Relaxed structures from a DFT study of these cases:
- an O vacancy with added H near the interface of amorphous ZrO2 on amorphous SiO2
- an O vacancy near the interface of amorphous ZrO2 on amorphous SiO2

They can include metastable forms and reference structures, such as a clean host or a free molecule. Learned potentials proposed many of the starting structures, and made any amorphous part.

A periodic cell (HO150Si35Zr40, net moment 1 μB), relaxed in r2SCAN:
226
Lattice="11 0 0 0 11 0 0 0 24.5741" pbc="T T T"
O 7.058 3.724 0.083
Zr 8.066 7.382 0.113
Si 8.018 2.404 0.195
Zr 3.305 10.795 0.228
O 1.241 3.303 0.548
O 0.778 8.732 0.51
O 7.052 1.283 0.924
Zr 4.347 7.61 0.906
O 9.33 2.83 1.085
Zr 10.635 4.667 1.171
O 6.265 8.018 1.23
O 1.616 0.317 1.267
Zr 10.801 10.39 1.32
O 9.054 8.756 1.393
O 8.738 5.884 1.496
Zr 7.271 10.11 1.485
O 3.988 0.899 1.882
O 3.379 9.268 1.934
O 9.045 0.171 2.022
Zr 2.254 2.163 2.098
O 0.65 5.941 2.315
O 4.186 3.382 2.515
O 3.465 6.709 2.499
Zr 5.687 1.976 2.727
O 0.224 1.561 2.975
O 7.404 3.046 2.999
O 0.223 9.17 2.995
O 5.851 10.808 2.952
Zr 9.28 1.936 3.148
O 9.835 4.177 3.25
Zr 7.887 5.03 3.2
Zr 1.692 7.705 3.255
O 7.541 9.126 3.308
O 1.643 3.59 3.446
Zr 9.36 8.297 3.427
Zr 3.739 10.483 3.544
Zr 3.957 5.063 3.713
O 5.956 5.494 3.679
O 2.586 1.064 3.97
O 8.2 0.621 4.406
Zr 0.38 5.066 4.392
O 8.361 6.664 4.368
O 10.943 7.174 4.482
O 2.742 8.814 4.565
O 5.387 1.719 4.671
O 2.21 6.036 4.655
Zr 6.722 10.101 4.895
Zr 1.15 2.043 5.046
O 10.007 2.376 5.24
O 9.241 9.122 5.343
O 4.721 10.202 5.271
O 3.871 3.878 5.388
O 7.632 4.418 5.508
O 6.182 8.172 5.521
O 0.3 0.19 5.661
O 4.485 6.294 5.666
Zr 6.544 6.204 5.774
O 1.261 3.924 5.889
Zr 9.229 0.384 6.134
O 10.18 5.355 6.112
Zr 4.164 8.392 6.233
Zr 9.838 7.366 6.316
Zr 4.474 2.187 6.41
O 2.425 1.62 6.699
Zr 9.072 3.659 6.657
Zr 2.781 5.181 6.682
O 7.324 10.662 6.768
O 8.06 6.796 7.15
O 0.505 8.093 7.215
Zr 0.928 10.142 7.21
O 8.412 1.85 7.256
O 2.851 9.716 7.419
O 4.902 0.554 7.634
O 3.202 7.032 7.588
O 5.943 2.88 7.679
O 9.895 10.342 7.815
O 3.439 3.684 8.021
O 5.129 8.753 8
O 0.049 3.035 8.135
O 1.268 5.525 8.117
O 5.842 5.76 8.179
Zr 6.797 0.974 8.33
Zr 1.861 2.252 8.638
O 8.818 4.239 8.606
O 1.018 0.401 8.782
Zr 1.675 7.425 8.914
Zr 7.809 6.051 9.069
Zr 4.02 10.365 9.084
Zr 5.127 3.996 9.356
Zr 10.852 4.638 9.358
O 9.821 6.524 9.354
Zr 4.905 7.368 9.439
O 3.405 1.325 9.652
O 6.083 10.457 9.735
O 8.457 1.102 9.754
O 3.192 8.518 9.778
O 0.433 8.927 9.767
Zr 10.164 10.761 9.817
O 6.945 7.614 9.93
O 3.78 5.788 10.044
O 6.006 2.213 10.171
O 6.885 4.641 10.318
O 1.415 3.543 10.426
O 1.079 6.256 10.622
Zr 8.007 2.91 10.689
O 9.075 9.274 10.794
O 9.857 3.754 11.035
Zr 10.42 7.652 11.065
Zr 7.062 9.371 11.143
O 10.902 0.941 11.185
O 4.033 3.658 11.176
O 5.115 8.319 11.445
O 3.883 10.585 11.436
Zr 4.225 1.677 11.573
Zr 2.614 5.074 11.61
Zr 0.252 2.63 12.063
O 8.946 6.627 12.06
O 7.378 10.891 12.337
Si 4.186 9.297 12.362
O 2.387 1.91 12.518
O 7.949 2.42 12.579
O 0.395 7.814 12.753
O 5.503 1.603 13.066
Si 7.065 1.204 13.212
O 1.028 4.355 13.178
O 3.498 5.922 13.185
O 7.266 8.209 13.167
O 2.936 8.684 13.186
Si 8.391 7.048 13.495
O 5.222 9.747 13.567
O 0.317 1.869 13.932
Si 1.86 1.435 14.007
O 2.028 10.867 14.172
O 7.707 5.86 14.346
Si 0.075 7.597 14.311
Si 6.169 8.683 14.323
O 9.652 4.171 14.455
O 9.469 7.79 14.463
Si 2.325 9.351 14.545
Si 0.249 4.577 14.624
Si 4.33 6.056 14.557
O 5.364 7.325 14.607
O 7.476 0.935 14.752
O 5.073 4.625 14.783
O 0.444 6.152 14.896
O 2.783 2.194 15.075
O 0.971 8.678 15.099
Si 8.404 4.767 15.327
O 7.041 9.405 15.48
O 3.407 9.293 15.745
O 7.226 3.807 15.927
O 3.477 6.3 15.935
Si 7.663 10.869 15.931
O 0.695 3.87 16.007
Si 5.609 3.918 16.146
O 9.206 10.909 16.45
O 4.944 2.465 16.45
Si 3.393 2.015 16.558
O 9.12 5.469 16.593
O 3.099 0.52 17.066
O 0.306 1.433 17.057
O 6.822 0.31 17.233
Si 3.367 9.95 17.22
Si 0.894 2.949 17.312
O 5.085 4.837 17.398
Si 4.217 6.221 17.385
O 2.499 2.928 17.561
O 5.333 7.37 17.628
Si 10.001 0.661 17.654
O 4.77 9.854 17.934
Si 8.94 5.734 18.166
O 2.365 9.101 18.161
O 9.145 1.816 18.442
O 7.636 6.583 18.425
Si 6.175 10.406 18.385
O 3.114 6.507 18.538
O 0.162 3.478 18.665
O 10.213 6.557 18.701
O 7.034 9.074 18.73
Si 6.454 7.559 18.781
O 10.355 10.574 18.804
O 8.714 4.351 18.961
Si 2.604 7.901 19.235
Si 9.689 3.114 19.262
O 5.982 0.297 19.698
O 1.22 7.617 19.947
H 4.37 3.582 20.041
Si 10.68 7.236 20.081
O 5.91 7.166 20.259
Si 9.878 10.206 20.312
O 3.642 8.401 20.392
O 9.868 8.597 20.439
O 8.403 10.763 20.661
Si 7.007 0.53 20.905
O 9.676 2.886 20.879
O 7.207 2.115 21.022
O 10.49 6.164 21.29
Si 4.725 7.58 21.283
O 10.901 10.919 21.351
Si 8.366 2.879 21.842
O 3.954 6.292 21.887
O 7.814 4.351 22.21
O 6.294 10.996 22.246
O 5.399 8.512 22.449
Si 0.421 0.358 22.808
O 0.994 1.892 22.79
Si 10.688 6.599 22.842
O 1.062 7.517 22.79
O 2.596 4.13 22.947
O 5.205 4.233 22.881
Si 3.878 5.157 23.059
O 1.711 10.301 23.127
Si 6.126 9.743 23.221
O 8.561 2.083 23.257
O 9.45 7.491 23.312
Si 6.693 4.646 23.355
Si 1.986 2.822 23.698
Si 1.596 8.701 23.719
O 6.766 6.184 23.759
O 10.788 5.372 23.904
O 10.421 0.065 24.016
O 7.514 9.369 23.968
O 3.184 8.649 24.053
O 3.127 1.815 24.266
O 3.909 5.935 24.471
O 5.273 10.241 24.531

A periodic cell (HO150Si35Zr40, charge +1), relaxed in r2SCAN:
226
Lattice="11 0 0 0 11 0 0 0 24.5741" pbc="T T T"
O 7.034 3.717 0.047
Zr 8.033 7.372 0.128
Si 7.999 2.404 0.175
Zr 3.279 10.807 0.231
O 0.744 8.721 0.507
O 1.204 3.286 0.553
O 7.042 1.281 0.906
Zr 4.311 7.616 0.923
O 9.309 2.825 1.063
Zr 10.614 4.665 1.196
O 6.236 8.017 1.227
O 1.578 0.323 1.258
Zr 10.775 10.376 1.317
O 9.028 8.741 1.409
O 8.706 5.866 1.489
Zr 7.258 10.117 1.5
O 3.956 0.911 1.88
O 3.357 9.277 1.939
O 9.031 0.169 2.031
Zr 2.221 2.167 2.113
O 0.624 5.948 2.337
O 4.162 3.389 2.517
O 3.44 6.721 2.52
Zr 5.662 1.985 2.727
O 0.206 1.58 2.989
O 7.385 3.047 2.986
O 0.204 9.173 3
O 5.831 10.824 2.954
Zr 9.262 1.941 3.153
Zr 7.862 5.03 3.204
O 9.814 4.177 3.253
Zr 1.67 7.71 3.28
O 7.522 9.141 3.326
O 1.626 3.603 3.455
Zr 9.341 8.309 3.455
Zr 3.719 10.492 3.551
Zr 3.937 5.066 3.718
O 5.935 5.499 3.676
O 2.565 1.07 3.978
O 8.193 0.633 4.419
Zr 0.36 5.072 4.41
O 8.338 6.669 4.368
O 10.925 7.184 4.508
O 2.729 8.826 4.577
O 5.376 1.733 4.673
O 2.191 6.043 4.675
Zr 6.706 10.124 4.908
Zr 1.135 2.057 5.061
O 9.99 2.397 5.255
O 4.706 10.218 5.277
O 3.859 3.887 5.396
O 9.229 9.126 5.371
O 7.608 4.422 5.506
O 6.174 8.193 5.535
O 0.286 0.208 5.67
O 4.48 6.307 5.674
Zr 6.538 6.223 5.77
O 1.25 3.932 5.903
O 10.162 5.361 6.128
Zr 9.219 0.401 6.152
Zr 4.157 8.407 6.241
Zr 9.833 7.375 6.349
Zr 4.473 2.203 6.419
O 2.421 1.629 6.713
Zr 9.041 3.678 6.666
Zr 2.778 5.194 6.688
O 7.315 10.682 6.782
O 8.046 6.79 7.163
O 0.506 8.119 7.227
Zr 0.927 10.169 7.218
O 8.412 1.864 7.283
O 2.846 9.722 7.424
O 4.895 0.573 7.643
O 3.223 7.037 7.615
O 5.943 2.895 7.695
O 9.902 10.37 7.838
O 3.442 3.702 8.035
O 5.125 8.784 8.008
O 1.265 5.542 8.107
O 0.062 3.038 8.173
O 5.839 5.77 8.216
Zr 6.79 0.992 8.345
Zr 1.875 2.266 8.649
O 8.824 4.254 8.627
O 1.044 0.404 8.81
Zr 1.675 7.442 8.909
Zr 7.811 6.065 9.099
Zr 4.003 10.386 9.089
O 9.838 6.557 9.318
Zr 5.133 4.012 9.372
Zr 10.863 4.654 9.365
Zr 4.901 7.392 9.435
O 3.42 1.353 9.673
O 6.069 10.487 9.747
O 8.455 1.105 9.781
O 3.185 8.539 9.787
O 0.436 8.943 9.792
Zr 10.177 10.78 9.838
O 6.94 7.651 9.918
O 3.784 5.811 10.079
O 6.014 2.23 10.196
O 6.894 4.65 10.341
O 1.432 3.572 10.461
O 1.081 6.259 10.6
Zr 8.022 2.921 10.704
O 9.085 9.293 10.819
Zr 10.419 7.651 11.042
O 9.871 3.772 11.059
Zr 7.062 9.397 11.124
O 10.905 0.963 11.216
O 4.04 3.679 11.202
O 5.109 8.345 11.446
O 3.877 10.611 11.458
Zr 4.245 1.695 11.587
Zr 2.63 5.102 11.617
O 8.88 6.607 11.942
Zr 0.274 2.653 12.076
Si 4.166 9.308 12.363
O 7.358 10.874 12.388
O 2.403 1.936 12.549
O 7.967 2.415 12.6
O 0.397 7.634 12.747
O 5.513 1.621 13.099
O 7.232 8.184 13.122
Si 7.071 1.21 13.234
O 0.991 4.38 13.245
O 2.891 8.691 13.153
O 3.512 5.893 13.25
Si 8.337 6.996 13.384
O 5.18 9.728 13.602
Si 1.868 1.442 14.022
O 0.332 1.901 13.968
O 7.648 5.768 14.198
O 2.017 10.872 14.188
Si 0.04 7.529 14.301
Si 6.171 8.671 14.301
O 9.421 7.681 14.386
Si 2.262 9.337 14.512
O 9.651 4.185 14.643
Si 4.364 6.041 14.601
O 5.395 7.309 14.644
Si 0.266 4.574 14.705
O 7.486 0.96 14.787
O 5.137 4.615 14.842
O 0.429 6.147 15.027
O 0.876 8.696 15.029
O 2.802 2.159 15.118
Si 8.353 4.858 15.324
O 7.082 9.389 15.435
O 3.317 9.215 15.732
Si 7.696 10.839 15.908
O 3.553 6.269 16.011
O 0.732 3.853 16.085
O 7.27 3.872 16.107
Si 5.61 3.881 16.2
O 5.014 2.396 16.437
O 9.255 10.86 16.404
O 8.884 5.816 16.543
Si 3.461 1.947 16.57
O 3.236 0.454 17.094
O 0.367 1.367 17.074
Si 3.409 9.869 17.197
O 6.89 0.225 17.256
Si 0.975 2.875 17.33
Si 4.307 6.165 17.447
O 5.042 4.704 17.49
Si 10.066 0.553 17.619
O 2.568 2.842 17.599
O 5.581 7.151 17.642
O 4.862 9.641 17.802
H 8.089 3.754 17.888
Si 8.966 5.838 18.124
O 2.4 9.113 18.206
Si 6.212 10.269 18.349
O 9.195 1.705 18.436
O 8.732 4.158 18.521
O 3.255 6.564 18.603
O 0.227 3.394 18.703
O 10.327 6.357 18.733
O 7.113 8.969 18.729
O 10.392 10.479 18.779
O 7.758 6.463 18.901
Si 6.519 7.475 18.913
Si 9.774 2.977 19.233
Si 2.648 7.923 19.283
O 5.954 0.14 19.671
O 1.257 7.542 19.934
Si 10.733 7.152 20.108
O 5.838 7.184 20.338
Si 9.886 10.126 20.289
O 9.891 8.511 20.379
O 3.612 8.464 20.478
O 8.398 10.671 20.597
O 9.584 3.022 20.817
Si 6.998 0.433 20.857
O 7.223 2.027 20.909
O 10.5 6.109 21.319
O 10.867 10.886 21.335
Si 4.665 7.605 21.369
Si 8.27 2.869 21.802
O 3.875 6.313 21.929
O 7.665 4.321 22.126
O 6.31 10.968 22.228
O 5.372 8.51 22.523
Si 0.38 0.339 22.805
O 0.932 1.884 22.778
O 1.022 7.533 22.78
O 5.122 4.239 22.901
Si 10.663 6.595 22.87
O 2.521 4.135 22.952
Si 3.798 5.162 23.092
O 1.675 10.298 23.12
O 8.519 2.096 23.209
Si 6.62 4.644 23.344
O 9.401 7.474 23.295
Si 6.115 9.755 23.254
Si 1.931 2.81 23.695
O 6.737 6.178 23.744
Si 1.568 8.704 23.721
O 10.774 5.379 23.931
O 10.372 0.044 24.002
O 7.503 9.377 23.991
O 3.155 8.656 24.059
O 3.088 1.803 24.228
O 3.843 5.934 24.503
O 5.256 10.281 24.539

A periodic cell (HO150Si35Zr40, charge +1), relaxed in r2SCAN:
226
Lattice="11 0 0 0 11 0 0 0 24.5741" pbc="T T T"
O 7.065 3.714 0.07
Zr 8.061 7.375 0.119
Si 8.005 2.384 0.199
Zr 3.288 10.794 0.247
O 0.746 8.725 0.504
O 1.225 3.289 0.566
O 7.037 1.272 0.93
Zr 4.327 7.608 0.925
O 9.326 2.808 1.069
Zr 10.62 4.67 1.177
O 6.253 8.008 1.224
O 1.59 0.316 1.268
Zr 10.785 10.377 1.332
O 9.036 8.742 1.413
O 8.725 5.862 1.478
Zr 7.261 10.107 1.507
O 3.966 0.898 1.895
O 3.366 9.267 1.949
O 9.033 0.164 2.038
Zr 2.231 2.157 2.126
O 0.634 5.937 2.326
O 4.169 3.379 2.529
O 3.449 6.71 2.517
Zr 5.671 1.976 2.744
O 0.215 1.561 2.996
O 7.394 3.042 2.991
O 0.216 9.165 3.005
O 5.837 10.814 2.966
Zr 9.274 1.937 3.16
O 9.823 4.173 3.246
Zr 7.872 5.025 3.195
Zr 1.683 7.701 3.283
O 7.528 9.135 3.332
O 1.633 3.589 3.469
Zr 9.35 8.306 3.459
Zr 3.725 10.482 3.564
Zr 3.945 5.06 3.723
O 5.943 5.495 3.677
O 2.575 1.062 3.991
O 8.201 0.628 4.425
Zr 0.366 5.061 4.407
O 8.344 6.664 4.359
O 10.931 7.173 4.505
O 2.739 8.815 4.584
O 5.39 1.729 4.691
O 2.198 6.036 4.672
Zr 6.712 10.122 4.916
Zr 1.146 2.051 5.076
O 10.002 2.394 5.258
O 4.711 10.216 5.291
O 3.869 3.888 5.406
O 9.24 9.121 5.375
O 7.615 4.419 5.506
O 6.18 8.191 5.54
O 0.296 0.202 5.691
O 4.484 6.307 5.679
Zr 6.542 6.22 5.76
O 1.258 3.933 5.911
O 10.17 5.355 6.127
Zr 9.226 0.396 6.158
Zr 9.843 7.368 6.349
Zr 4.164 8.405 6.255
Zr 4.48 2.204 6.433
O 2.43 1.634 6.724
Zr 9.047 3.674 6.669
Zr 2.779 5.196 6.695
O 7.321 10.679 6.789
O 8.051 6.786 7.156
O 0.506 8.11 7.239
Zr 0.925 10.159 7.243
O 8.416 1.86 7.284
O 2.849 9.729 7.439
O 3.212 7.044 7.614
O 4.905 0.572 7.656
O 5.948 2.895 7.71
O 9.896 10.369 7.849
O 3.444 3.705 8.042
O 5.129 8.779 8.022
O 1.265 5.543 8.125
O 0.057 3.041 8.171
O 5.832 5.775 8.224
Zr 6.8 0.988 8.353
O 8.819 4.254 8.626
Zr 1.872 2.271 8.659
O 1.035 0.413 8.821
Zr 1.681 7.44 8.933
Zr 7.803 6.062 9.088
Zr 4.014 10.389 9.101
O 9.822 6.55 9.343
Zr 5.127 4.018 9.38
Zr 10.856 4.655 9.369
Zr 4.905 7.393 9.456
O 3.418 1.354 9.68
O 8.457 1.118 9.79
O 3.192 8.544 9.802
O 0.432 8.944 9.79
O 6.087 10.48 9.759
Zr 10.174 10.787 9.848
O 6.946 7.64 9.943
O 3.771 5.818 10.075
O 6.008 2.231 10.213
O 6.891 4.654 10.345
O 1.423 3.572 10.457
O 1.073 6.268 10.627
Zr 8.012 2.927 10.718
O 9.079 9.303 10.825
O 9.861 3.78 11.063
Zr 10.406 7.66 11.058
Zr 7.062 9.391 11.15
O 10.9 0.965 11.232
O 4.039 3.69 11.21
O 5.116 8.345 11.47
O 3.903 10.62 11.464
Zr 4.25 1.706 11.594
Zr 2.622 5.109 11.633
O 8.896 6.64 12.02
Zr 0.264 2.663 12.076
Si 4.174 9.318 12.377
O 7.357 10.875 12.413
O 2.402 1.943 12.542
O 7.957 2.416 12.612
O 0.373 7.739 12.76
O 5.505 1.621 13.121
O 2.879 8.721 13.144
Si 7.063 1.215 13.248
O 1.036 4.391 13.216
O 3.511 5.951 13.23
O 7.229 8.202 13.188
Si 8.349 7.027 13.463
O 5.178 9.735 13.627
Si 1.871 1.471 14.021
O 0.336 1.935 13.975
O 1.991 10.9 14.191
O 7.677 5.81 14.293
Si 0.035 7.574 14.315
Si 6.154 8.683 14.352
O 9.662 4.164 14.502
O 9.425 7.746 14.453
Si 2.253 9.367 14.503
Si 4.33 6.063 14.606
Si 0.257 4.588 14.655
O 5.377 7.324 14.708
O 7.487 0.963 14.809
O 5.071 4.624 14.827
O 0.429 6.161 14.963
O 2.807 2.202 15.108
O 0.89 8.714 15.065
Si 8.392 4.778 15.317
O 7.061 9.421 15.5
O 3.329 9.26 15.698
Si 7.755 10.842 15.906
O 7.239 3.813 15.976
O 3.469 6.281 15.988
O 0.698 3.893 16.063
Si 5.614 3.918 16.179
O 9.351 10.852 16.318
O 4.989 2.441 16.491
Si 3.433 1.995 16.577
O 9.078 5.548 16.567
O 0.379 1.425 17.05
O 3.105 0.509 17.089
Si 3.449 9.942 17.142
Si 0.961 2.948 17.319
O 7.16 0.294 17.373
O 5.084 4.821 17.443
Si 4.181 6.185 17.445
Si 10.133 0.553 17.534
O 4.987 9.932 17.527
O 2.55 2.924 17.589
O 5.258 7.358 17.765
Si 8.928 5.771 18.14
H 8.177 1.661 18.153
O 2.567 9.112 18.198
O 9.141 1.835 18.274
Si 6.246 10.368 18.354
O 7.6 6.545 18.471
O 3.054 6.45 18.587
O 0.196 3.372 18.705
O 10.207 6.561 18.7
O 6.993 9.018 18.823
O 10.361 10.613 18.803
O 8.737 4.335 18.887
Si 6.417 7.503 18.88
Si 9.721 3.165 19.284
Si 2.642 7.888 19.262
O 5.912 0.259 19.643
O 1.198 7.724 19.903
Si 10.682 7.263 20.074
Si 9.849 10.215 20.315
O 5.93 7.089 20.364
O 3.681 8.358 20.425
O 9.826 8.61 20.403
O 8.361 10.799 20.548
O 9.602 2.808 20.842
Si 6.932 0.486 20.873
O 7.143 2.076 20.971
O 10.506 6.183 21.272
Si 4.723 7.529 21.357
O 10.843 10.933 21.361
Si 8.287 2.827 21.835
O 3.91 6.26 21.926
O 7.77 4.309 22.171
O 6.26 10.926 22.206
O 5.383 8.465 22.519
Si 0.391 0.352 22.828
O 0.954 1.889 22.798
Si 10.683 6.601 22.843
O 1.052 7.523 22.778
O 5.187 4.215 22.899
O 2.572 4.113 22.969
Si 3.855 5.128 23.101
O 1.68 10.296 23.117
O 8.499 2.033 23.235
O 9.435 7.487 23.297
Si 6.111 9.718 23.251
Si 6.679 4.634 23.352
Si 1.959 2.804 23.716
O 6.779 6.173 23.734
Si 1.577 8.702 23.722
O 10.783 5.368 23.894
O 10.386 0.055 24.024
O 7.512 9.373 23.977
O 3.162 8.65 24.067
O 3.109 1.791 24.25
O 3.905 5.915 24.506
O 5.262 10.251 24.539

A periodic cell (HO150Si35Zr40, charge -1), relaxed in r2SCAN:
226
Lattice="11 0 0 0 11 0 0 0 24.5741" pbc="T T T"
O 5.285 10.164 0.035
O 7.056 3.699 0.087
Zr 8.072 7.374 0.085
Si 8.008 2.372 0.182
Zr 3.33 10.808 0.211
O 0.772 8.744 0.504
O 1.245 3.309 0.556
Zr 4.364 7.636 0.902
O 7.05 1.266 0.957
O 9.323 2.809 1.073
Zr 10.629 4.662 1.158
O 1.657 0.299 1.285
O 6.288 7.959 1.254
Zr 10.82 10.401 1.339
O 9.065 8.735 1.399
O 8.745 5.87 1.489
Zr 7.272 10.08 1.491
O 4.007 0.895 1.883
O 9.045 0.147 2.037
O 3.365 9.248 1.955
Zr 2.267 2.156 2.087
O 0.653 5.929 2.312
O 4.194 3.374 2.526
O 3.482 6.699 2.497
Zr 5.696 1.96 2.733
O 0.218 1.528 2.956
O 7.404 3.045 3.011
O 0.237 9.159 3.002
O 5.845 10.786 2.969
Zr 9.273 1.92 3.135
O 9.835 4.164 3.244
Zr 7.893 5.027 3.186
Zr 1.709 7.696 3.245
O 7.544 9.105 3.319
O 1.63 3.565 3.446
Zr 9.37 8.285 3.417
Zr 3.738 10.472 3.545
Zr 3.969 5.061 3.715
O 5.965 5.487 3.695
O 2.591 1.058 3.97
O 8.189 0.612 4.408
Zr 0.381 5.055 4.381
O 8.37 6.65 4.368
O 10.95 7.162 4.477
O 2.215 6.019 4.649
O 2.739 8.797 4.578
O 5.39 1.704 4.681
Zr 6.718 10.084 4.897
Zr 1.149 2.03 5.037
O 10.006 2.358 5.231
O 9.248 9.113 5.341
O 4.715 10.185 5.278
O 3.868 3.865 5.393
O 7.632 4.406 5.526
O 6.18 8.156 5.528
O 0.298 0.177 5.658
O 4.485 6.277 5.674
Zr 6.545 6.187 5.777
O 1.256 3.911 5.887
Zr 9.224 0.371 6.13
O 10.181 5.343 6.102
Zr 4.159 8.375 6.238
Zr 9.837 7.354 6.303
Zr 4.469 2.172 6.411
O 2.416 1.607 6.699
Zr 9.082 3.644 6.657
Zr 2.771 5.165 6.682
O 7.321 10.647 6.771
O 8.066 6.788 7.154
O 0.492 8.079 7.226
Zr 0.923 10.127 7.207
O 8.406 1.838 7.252
O 2.845 9.703 7.424
O 4.898 0.537 7.641
O 3.179 7.019 7.581
O 5.933 2.865 7.681
O 9.89 10.328 7.815
O 3.428 3.67 8.025
O 5.121 8.731 8.009
O 0.04 3.022 8.134
O 1.254 5.508 8.128
O 5.834 5.748 8.183
Zr 6.793 0.957 8.335
Zr 1.849 2.234 8.637
O 8.816 4.232 8.601
O 1.008 0.383 8.78
Zr 1.662 7.407 8.924
Zr 7.802 6.038 9.07
Zr 4.02 10.345 9.09
Zr 5.118 3.977 9.36
Zr 10.841 4.619 9.372
O 9.806 6.499 9.403
Zr 4.902 7.349 9.453
O 3.394 1.307 9.649
O 6.079 10.436 9.746
O 8.45 1.087 9.752
O 3.184 8.495 9.781
O 0.421 8.905 9.785
Zr 10.152 10.734 9.82
O 6.942 7.595 9.946
O 3.773 5.769 10.05
O 5.996 2.197 10.167
O 6.878 4.625 10.317
O 1.401 3.519 10.432
O 1.073 6.237 10.638
Zr 7.989 2.889 10.699
O 9.064 9.253 10.811
O 9.844 3.729 11.039
Zr 10.417 7.633 11.106
O 10.892 0.92 11.177
O 4.017 3.638 11.179
Zr 7.053 9.357 11.178
O 3.859 10.558 11.425
O 5.106 8.296 11.451
Zr 4.19 1.655 11.579
Zr 2.598 5.053 11.621
Zr 0.236 2.603 12.074
O 8.951 6.637 12.128
O 7.387 10.908 12.322
Si 4.178 9.281 12.365
O 2.362 1.873 12.532
O 7.921 2.428 12.589
O 0.41 7.8 12.783
O 5.481 1.589 13.047
Si 7.045 1.201 13.22
O 1.008 4.32 13.191
O 3.466 5.912 13.188
O 7.282 8.236 13.216
O 2.953 8.674 13.219
O 5.237 9.762 13.531
Si 8.405 7.078 13.563
O 0.286 1.825 13.93
Si 1.832 1.398 14.026
O 2.004 10.832 14.194
Si 0.106 7.578 14.348
Si 6.148 8.704 14.349
O 7.716 5.904 14.426
O 9.623 4.168 14.451
O 9.504 7.811 14.512
Si 0.225 4.543 14.641
Si 4.309 6.067 14.556
O 5.333 7.339 14.564
Si 2.366 9.335 14.599
O 7.427 0.939 14.756
O 5.071 4.647 14.773
O 0.441 6.116 14.91
O 2.743 2.172 15.087
O 1.032 8.62 15.148
Si 8.4 4.762 15.364
O 6.974 9.432 15.518
O 3.48 9.312 15.762
O 7.205 3.808 15.93
O 3.467 6.311 15.937
O 0.646 3.805 16.012
Si 7.507 10.927 16.005
Si 5.589 3.94 16.146
O 4.895 2.509 16.433
O 9.046 10.945 16.547
Si 3.368 2.007 16.572
O 9.15 5.396 16.642
O 3.136 0.511 17.079
O 0.232 1.392 17.133
O 6.562 0.419 17.191
Si 0.84 2.907 17.343
Si 3.486 9.954 17.264
O 5.084 4.861 17.397
Si 4.232 6.254 17.381
O 2.448 2.895 17.574
O 5.347 7.403 17.565
Si 9.86 0.708 17.724
O 4.865 9.851 17.982
Si 8.93 5.778 18.191
O 2.422 9.108 18.154
O 7.618 6.631 18.345
O 9.057 1.973 18.368
O 3.155 6.528 18.557
Si 6.238 10.558 18.577
O 0.136 3.499 18.688
O 10.208 6.614 18.691
Si 6.466 7.656 18.718
O 7.096 9.132 18.686
O 10.131 10.673 18.936
O 8.718 4.457 19.086
H 7.491 0.376 19.202
Si 2.635 7.926 19.243
Si 9.651 3.169 19.285
O 1.239 7.621 19.926
O 5.549 10.978 20.029
Si 10.704 7.25 20.08
O 5.917 7.243 20.202
O 3.623 8.415 20.441
Si 9.774 10.196 20.448
O 9.902 8.587 20.489
Si 6.915 0.402 20.838
O 9.629 2.818 20.878
O 7.153 2.013 20.952
O 8.343 10.577 21.072
O 10.534 6.156 21.282
Si 4.763 7.621 21.269
O 10.892 10.92 21.394
Si 8.284 2.766 21.801
O 4.028 6.301 21.879
O 7.758 4.254 22.171
O 6.279 0.09 22.372
O 5.44 8.523 22.464
Si 0.425 0.387 22.826
O 1.012 1.917 22.792
Si 10.715 6.6 22.83
O 1.085 7.526 22.793
O 5.186 4.213 22.916
O 2.596 4.167 22.96
Si 3.894 5.184 23.055
O 1.718 10.329 23.145
O 8.514 2.027 23.247
Si 6.142 9.778 23.235
Si 6.692 4.601 23.342
O 9.475 7.487 23.306
Si 1.996 2.849 23.701
O 6.817 6.143 23.728
Si 1.6 8.722 23.718
O 10.809 5.377 23.902
O 7.52 9.358 24.005
O 10.451 0.122 24.063
O 3.187 8.677 24.056
O 3.133 1.841 24.289
O 3.921 5.971 24.465
